DFT results

Compound  Case  Theory  Remark  Result
bare monoclinic HfO2(-111)  one impact of a neutral 25 eV Ne atom, incident along the normal, on a line that passes 0.80 Å from O 1.2 Å below the top and 1.59 Å from Hf 1.2 Å below the top, slab at 0 K, depths below the host's highest atom, negative above it  r2SCAN molecular dynamics  one trajectory, not a mean  instantaneous depth of the bombarding particle 0.8 fs into the trajectory -2.42 Å; instantaneous depth of the bombarding particle 5 fs into the trajectory -1.77 Å; instantaneous depth of the bombarding particle 9.2 fs into the trajectory -1.12 Å; instantaneous depth of the bombarding particle 13.5 fs into the trajectory -0.47 Å; instantaneous depth of the bombarding particle 18.3 fs into the trajectory 0.16 Å; instantaneous depth of the bombarding particle 19.4 fs into the trajectory 0.28 Å
bare (100) face of Si with tilted dimers in p(2×2) periodicity  one impact of a neutral 50 eV Ar atom, incident at 30° from the normal, on a line that passes 0.69 Å from Si at the top and 1.27 Å from Si 1.4 Å below the top, slab at 0 K, depths below the host's highest atom, negative above it  r2SCAN molecular dynamics  one trajectory, not a mean  instantaneous depth of the bombarding particle 0.8 fs into the trajectory -2.94 Å; instantaneous depth of the bombarding particle 5 fs into the trajectory -2.38 Å; instantaneous depth of the bombarding particle 9.2 fs into the trajectory -1.82 Å; instantaneous depth of the bombarding particle 13.5 fs into the trajectory -1.25 Å; instantaneous depth of the bombarding particle 18.1 fs into the trajectory -0.70 Å; instantaneous depth of the bombarding particle 19.1 fs into the trajectory -0.58 Å